First-principles data

According to r²SCAN, the point defect Sn_{Al} (site 2 of 2) in LiAgAl2Se4 in I-4 (1 in 8) has a total spin magnetic moment of the cell of 1 Bohr magnetons and a maximum local spin moment of 0.171 Bohr magnetons.
At the HISS level, Rb5Au3O2 in Pbam shows a calculated bandgap of 2.30 eV.
According to HISS, the (100) surface of FeIrPt6 in I4/mmm (3.9 Å film) has a net magnetic moment μ of 0.72 μB per atom.
According to MGGAC, Cs2NaUCl6 in Fm-3m (remark: doubtful: the run may have ended in a false, metastable or unconverged electronic or spin state) has a maximum local spin moment of 2.866 Bohr magnetons.